Simulation summary

Within LDA, PdTl2Cl6 (Fm-3m) is found to have a birefringence Δn (n<sub>e</sub> − n<sub>o</sub>) of 0.000.

InSrBaAsO<sub>6</sub> (F-43m) was studied in r2SCAN+D3(BJ)-ATM, where its birefringence Δn (n<sub>e</sub> − n<sub>o</sub>) equals 0.000.

Ga<sub>2</sub>MgGeN<sub>4</sub> (I-42m) was studied in PBEsol (remark: doubtful: two programs disagree under PBEsol), where its birefringence Δn (n<sub>e</sub> − n<sub>o</sub>) equals 0.036.

ZrRhBi (F-43m) was studied in r2SCAN, where its birefringence Δn (n<sub>e</sub> − n<sub>o</sub>) equals 0.000.

Ca4As2HBr (R-3m) was studied in r2SCAN (remark: doubtful: two programs disagree under PBEsol), where its birefringence Δn (n<sub>e</sub> − n<sub>o</sub>) equals -0.114.

Ruddlesden-Popper Ba2PbO4 (I4/mmm) was studied in PBEsol (remark: doubtful: two programs disagree under PBEsol), where its birefringence Δn (n<sub>e</sub> − n<sub>o</sub>) equals 0.032.

CsTlTiF6 (P312) was studied in PBEsol (remark: doubtful: two programs disagree under PBEsol), where its birefringence Δn (n<sub>e</sub> − n<sub>o</sub>) equals -0.123.

PdTl2Br6 (Fm-3m) was studied in r2SCAN, where its birefringence Δn (n<sub>e</sub> − n<sub>o</sub>) equals 0.000.

double perovskite La<sub>2</sub>MgGeO<sub>6</sub> was studied in PBEsol (remark: doubtful: two programs disagree under PBEsol), where its birefringence Δn (n<sub>e</sub> − n<sub>o</sub>) equals -0.046.

Within r2SCAN, Al<sub>2</sub>BiLaO<sub>6</sub> (R3) (remark: doubtful: two programs disagree under PBEsol) is found to have a birefringence Δn (n<sub>e</sub> − n<sub>o</sub>) of -0.047.

MgHfO3 (R-3) was studied in PBEsol, where its birefringence Δn (n<sub>e</sub> − n<sub>o</sub>) equals -0.151.

VLi<sub>2</sub>NaO<sub>4</sub> (I-42m) was studied in r2SCAN (remark: doubtful: two programs disagree under PBEsol), where its birefringence Δn (n<sub>e</sub> − n<sub>o</sub>) equals 0.031.

Within PBEsol, spinel magnesium indium selenide is found to have a birefringence Δn (n<sub>e</sub> − n<sub>o</sub>) of 0.000.

Al2SSe2 (I41md) was studied in PBEsol, where its birefringence Δn (n<sub>e</sub> − n<sub>o</sub>) equals -0.044.

Within PBEsol, ordered Ga<sub>0.2</sub>Al<sub>0.8</sub>N (R3m) is found to have a birefringence Δn (n<sub>e</sub> − n<sub>o</sub>) of -0.003.

GaAl<sub>2</sub>Sc<sub>3</sub>N<sub>6</sub> (P3m1) was studied in PBEsol, where its birefringence Δn (n<sub>e</sub> − n<sub>o</sub>) equals -0.016.

Within PBEsol, ordered Na<sub>2</sub>Se<sub>0.75</sub>S<sub>0.25</sub> (Pm-3m) is found to have a birefringence Δn (n<sub>e</sub> − n<sub>o</sub>) of 0.000.

Within PBEsol, NaRbTeI<sub>6</sub> (P312) (remark: doubtful: two programs disagree under PBEsol) is found to have a birefringence Δn (n<sub>e</sub> − n<sub>o</sub>) of -0.144.

Within PBEsol, Mg4TeSe3 (P63mc) is found to have a birefringence Δn (n<sub>e</sub> − n<sub>o</sub>) of 0.040.

Within PBEsol, Lu<sub>2</sub>MgSiO<sub>6</sub> (R-3) (remark: doubtful: two programs disagree under PBEsol) is found to have a birefringence Δn (n<sub>e</sub> − n<sub>o</sub>) of -0.036.

Within PBEsol, Zn<sub>4</sub>RhSc (F-43m) is found to have a birefringence Δn (n<sub>e</sub> − n<sub>o</sub>) of 0.000.

Within PBEsol, VCsN<sub>2</sub> (Fd-3m) is found to have a birefringence Δn (n<sub>e</sub> − n<sub>o</sub>) of 0.000.

Within PBEsol, Al<sub>3</sub>ScMg<sub>2</sub>O<sub>8</sub> (R-3m) is found to have a birefringence Δn (n<sub>e</sub> − n<sub>o</sub>) of 0.082.

NbGaF6 (P312) was studied in PBEsol (remark: doubtful), where its birefringence Δn (n<sub>e</sub> − n<sub>o</sub>) equals 0.056.

K2H6PbO6 (R-3) was studied in r2SCAN (remark: doubtful: two programs disagree under PBEsol), where its birefringence Δn (n<sub>e</sub> − n<sub>o</sub>) equals 0.046.

Within PBEsol, ReBa<sub>2</sub>AgO<sub>6</sub> (Fm-3m) is found to have a birefringence Δn (n<sub>e</sub> − n<sub>o</sub>) of 0.000.

germanium dioxide (GeO<sub>2</sub>) (Pa-3) was studied in PBEsol, where its birefringence Δn (n<sub>e</sub> − n<sub>o</sub>) equals 0.000. In experiments on GeO2 (hexagonal, P3121), the size of the birefringence is 0.04.

Within r2SCAN, KScO2 (P63/mmc) (remark: doubtful: two programs disagree under PBEsol) is found to have a birefringence Δn (n<sub>e</sub> − n<sub>o</sub>) of -0.163.

Within PBEsol, Ca<sub>3</sub>AsBrCl<sub>2</sub> (P4/mmm) (remark: doubtful) is found to have a birefringence Δn (n<sub>e</sub> − n<sub>o</sub>) of -0.063.

Within PBEsol, MgRaPH (P3m1) (ε<sub>biax</sub> = +1% in the (0001) plane, all other strains zero) (remark: doubtful: two programs disagree under PBEsol) is found to have a birefringence Δn (n<sub>e</sub> − n<sub>o</sub>) of -0.093.

Sr2H3Br (P-3m1) (on the lattice of Ba2H3Br) was studied in r2SCAN (remark: doubtful: two programs disagree under PBEsol), where its birefringence Δn (n<sub>e</sub> − n<sub>o</sub>) equals -0.077.

BiVSr<sub>3</sub>O<sub>8</sub> (R3m) was studied in PBEsol (remark: doubtful: two programs disagree under PBEsol), where its birefringence Δn (n<sub>e</sub> − n<sub>o</sub>) equals -0.057.